Calculated properties

With r2SCAN, we obtain for the strontium calcium bismuth oxide Sr2Ca2Bi2O (space group I4/mmm) a bulk modulus of 45 GPa.
Calculations on intermetallic Mg3MnNi8 (space group R3m) with r2SCAN yield a bulk modulus of 143 GPa.